According to PBEsol ΔSCF on r2SCAN+rVV10 geometries, an N atom (bonded to 2 C and Si, and to Ta of the surface; one of 2 alike) of intact adsorbed SiMe2(NMe2)2 on clean Ta(110) surface (at a coverage of 0.81/nm²) (remark: its lab check passed, but had no case like this; at best metastable, as a reacted form is lower) has a BE(N 1s) relative to the Fermi edge with single-line experimental calibration of 400.07 eV.
According to r2SCAN+rVV10, the band of the Ga-O stretch of OH bonded to Ga and In (2 modes per cell) at the reacting site after the step O-GaMe2* + H2O → O-GaMe(OH)* + CH4 (earlier: GaMe3 binds at O-H and loses Me as CH4) on amorphous InGaZnO4 with a surface OH density of 6.9 nm⁻² (1.2 nm² supercell) (remark: such values missed their lab check in r2SCAN+rVV10; one small patch, and a learned potential made the glass; the product may have lower forms) has a harmonic vibrational frequency (intensity-weighted average) of 532 cm⁻¹ and a harmonic wavenumber with deuterium substituted for hydrogen of 512 cm⁻¹.